Task: estimate the r2SCAN+rVV10 result for an N atom (bonded to 2 C and Si, and to In of the surface) of intact adsorbed SiMe3(NMe2) on pristine bixbyite-type In2O3(111) (at a coverage of 0.56/nm²).
Answer: bond length N-C 1.48 Å, bond length N-Si 1.83 Å, bond length N-In (to the surface) 2.44 Å and height above the adsorbate-free surface's top heavy atom 1.2 Å